DFT results

At the DFT (PBEsol) level, tetragonal FeAgO4 (space group I-4) shows a magnetic moment per atom of 0.17 μ_B/atom.

At the hybrid DFT (HSE06) level, In2BN2Sb (space group P3m1) shows a calculated E_g of 0.00 eV.

At the hybrid DFT (HSE06) level, monoclinic KCN (space group Cc) shows a calculated direct gap E_g,dir of 7.102 eV and a median ħω of optical transitions of 11.65 eV.

According to DFT (LDA), Hf5WZn2 (space group I4/mmm) (remark: doubtful: it relaxed to a cell whose proportions differ from the given one's by over 8%) has an electronic DOS in a window of about ±0.2 eV centered on the Fermi energy of 1.027 states/eV per atom.

According to mBEEF, tetragonal Ag7Cu (space group P4/mmm) ((110) in-plane biaxial strain of +2%) has a calculated E_g of 0.00 eV.

According to GW (G₀W₀@r2SCAN), HP1-SiS2 (space group P21/c) (+2.4% [010]/[100] shear strain) has a calculated direct gap E_g,dir of 5.264 eV.

According to DFT (r2SCAN), orthorhombic Re3Ru (space group Imm2) (under uniaxial strain of -3.6% in the [001] direction) has an electronic DOS in a window of about ±0.2 eV centered on the Fermi energy of 0.723 states/eV per atom, an average Fermi velocity of 5.064 10⁵ m/s, an energy relative to the unstrained structure of 32.00 meV atom⁻¹ and a stress along the uniaxial loading direction (positive for tension) of -19.79 GPa.

According to PET-OMAD-S+D3(BJ) (machine-learned potential), GaAlAs2 (space group C2/m) has a modulus of rigidity (Hill average) of 30.18 GPa, a Hill-averaged Young's modulus of 78.40 GPa, a ν_VRH of 0.299, an empirically estimated Vickers hardness of 4.557 GPa, a polycrystalline longitudinal sound velocity of 4.823 km/s and an aggregate shear-wave velocity V_S of 2.583 km/s.

According to DFT (r2SCAN), tetragonal HfRh (space group P4/mmm) (using the TaRh cell parameters) has an elastic stiffness coefficient c13 of 216.4 GPa, an elastic stiffness coefficient c33 of 363.5 GPa, an elastic stiffness coefficient c44 of 50.39 GPa, a ν_VRH of 0.410, a polycrystalline longitudinal sound velocity of 4.696 km/s and an aggregate shear-wave velocity V_S of 1.838 km/s.

At the DFT (PBEsol) level, trigonal CsLaZnF6 (space group P312) shows a calculated direct gap E_g,dir of 5.245 eV.

At the MS-PBEl level, tetragonal V3Rh2Pt (space group P4/mmm) shows an electronic DOS in a window of about ±0.2 eV centered on the Fermi energy of 0.951 states/eV per atom.

According to PET-OMat-S (machine-learned potential), hexagonal Ga2Se3 (space group P61) ((10-10) in-plane biaxial strain of +1%) has an energy relative to the unstrained structure of 1.059 meV atom⁻¹ and an average in-plane normal stress (+ tensile, − compressive) of 0.625 GPa.

According to SevenNet-l3i5 (machine-learned potential), RbRuO3 (space group R-3m) has a modulus of rigidity (Hill average) of 17.99 GPa, a Hill-averaged Young's modulus of 48.62 GPa, a ν_VRH of 0.351, a polycrystalline longitudinal sound velocity of 3.984 km/s, an aggregate shear-wave velocity V_S of 1.910 km/s and a Debye temperature from elastic wave velocities of 254.8 K.

According to DFT (PBEsol), trigonal RbFeGaF6 (space group P312) (+1.2% [0001]/[1-100] shear strain) (remark: doubtful: the cells may differ in a second way, such as a distortion that only some of them made, so their differences needn't come from the stated change) has a calculated E_g of 0.16 eV.

At the DFT (r2SCAN) level, PtGe3Ni2Si3 (space group Amm2) (at 12 GPa) shows a longest Ni bond length in the first coordination shell of 2.743 Å and a volume strain ε_V of -9.146 %.

At the r2SCAN+D3(BJ) level, V2Nb2S5Se3 (space group Pm) (no spin) shows an electronic DOS in a window of about ±0.4 eV centered on the Fermi energy of 0.600 states/eV per atom.